First-principles data

compound; space group; case; method; remark; result
tetragonal Ag6InSn; No. 123; (001) biaxial strain, ε∥ = -4.5%, ε⊥ = 0; DFT-PBEsol; doubtful; strain energy 56.17 meV atom⁻¹
trigonal Ga2SeS; No. 164; -; HSE06@PBE; -; calculated energy gap 2.01 eV
orthorhombic Ag6SnSb; No. 25; (001) biaxial strain, ε∥ = +3%, ε⊥ = 0; DFT-PBEsol; -; "mean nearest-neighbour (NN) spacing 2.957 Å; minimum first-shell distance around Ag 2.937 Å; longest center-to-vertex distance in the Ag coordination polyhedron 3.116 Å"
FeMn2Pt; Pmmm; on the lattice of FePd2Pt; DFT-PBEsol; -; "mean nearest-neighbour (NN) spacing 2.673 Å; ⟨d⟩ from the Mn site to its 12 NNs 2.711 Å"